Calculated properties

The oxygen–germanium complex (O_{N}–Ge_{Al}) in AlN (aluminium nitride) (charge -1, spin 1/2, about C1 symmetry, nucleus: Al with 4 N at 1.88 to 1.90 Å, 5.15 Å from the atom with the most spin) was studied in HSE06 hybrid DFT (remark: this charge is never the stable one; the isotropic part lacks core polarization), where its ²⁷Al Fermi contact coupling A_iso equals 15.8 MHz and its axial part b of the aluminum-27 hyperfine interaction (A∥ = A_iso + 2b) equals 0.96 MHz.

Within DD-PBE0 on HSE06 geometries, the oxygen–lanthanum complex (O_{i}–La_{Al}) in corundum (aluminum(III) oxide) (charge +1, spin 1/2, about C1 symmetry, nucleus: Al with 6 O at 1.77 to 1.96 Å, 1.78 Å from the atom with the most spin) (remark: the isotropic part lacks core polarization) is found to have a ²⁷Al Fermi contact coupling A_iso of -16.8 MHz and an axial part b of the aluminum-27 hyperfine interaction (A∥ = A_iso + 2b) of 1.61 MHz.